Computed values

Li₂HfN₂ [P4₂/nnm, #134] was studied in r²SCAN, where its calculated density equals 6.66 g/cm3 and its crystal binding energy relative to isolated atoms equals 4.82 eV per atom.
Within r²SCAN+rVV10, zavaritskite (BiOF) is found to have a calculated density of 9.45 g/cm3 and a crystal binding energy relative to isolated atoms of 4.11 eV per atom. Experiment gives BiOF (P4/nmm) a density of 9.1 g/cm³ (E0_1 type).